Simulation summary

PBEsol predicts that a (1 0 0) slab of SrPt2CuGa (I-4m2) (film thickness 8.3 Å) has a D(E) averaged from about 0.2 eV below to about 0.2 eV above E_F of 0.493 states/eV per atom.

r2SCAN+SOC gives the (110) surface of TaNbWMo (P4mm) (6.8 Å film) a D(E) averaged from about 0.2 eV below to about 0.2 eV above E_F of 0.953 states/eV per atom.

PBEsol predicts that a (10-10) film of SrAl (about 12 Å thick, with Zn for the outermost Al) has a D(E) averaged from about 0.2 eV below to about 0.2 eV above E_F of 0.881 states/eV per atom.

HISS gives a (110) slab of MgTiZn2 (t ≈ 9 Å, outermost Mg atoms replaced with Al) a D(E) averaged from about 0.2 eV below to about 0.2 eV above E_F of 0.381 states/eV per atom.

r2SCAN gives the (10-10) surface of Mg2MnNi3 (P63/mmc) (4.2 Å film) a D(E) averaged from about 0.2 eV below to about 0.2 eV above E_F of 0.608 states/eV per atom, a spin polarisation in the vicinity of the Fermi level of -42.37 % and a maximum spin magnetic moment on a single atom of 3.659 μ_B.

LDA gives the (10-10) surface of LaAg2Zn (R-3m) (7.9 Å film) (remark: doubtful: the cells may differ in a second way, such as a distortion that only some of them made, so their differences needn't come from the stated change) a D(E) averaged from about 0.2 eV below to about 0.2 eV above E_F of 0.736 states/eV per atom.

PBEsol predicts that the (10-10) surface of FeCo5 (P-62m) (7.4 Å film) has a D(E) averaged from about 0.2 eV below to about 0.2 eV above E_F of 0.984 states/eV per atom, a spin polarisation in the vicinity of the Fermi level of -66.19 % and a maximum spin magnetic moment on a single atom of 2.491 μ_B.

PBEsol predicts that Ti2GaGe3 (Amm2) has a D(E) averaged from about 0.2 eV below to about 0.2 eV above E_F of 0.318 states/eV per atom.

r2SCAN gives MgHf2C (R-3m) a D(E) averaged from about 0.2 eV below to about 0.2 eV above E_F of 0.433 states/eV per atom and an average electron speed at the Fermi level of 3.949 10⁵ m/s.

BLYP gives a (0 0 1) slab of Ag3Te2 (P-421m) (film thickness 5.1 Å) a D(E) averaged from about 0.2 eV below to about 0.2 eV above E_F of 1.055 states/eV per atom.

HSE06+D3(BJ) gives Zr2TaSe5Te (Cm) a D(E) averaged from about 0.2 eV below to about 0.2 eV above E_F of 0.276 states/eV per atom.

PBEsol predicts that the (0001) surface of Fe2Ni7 (P-31m) (6.0 Å film) has a D(E) averaged from about 0.2 eV below to about 0.2 eV above E_F of 1.209 states/eV per atom, a spin polarisation in the vicinity of the Fermi level of -71.36 % and a maximum spin magnetic moment on a single atom of 2.665 μ_B.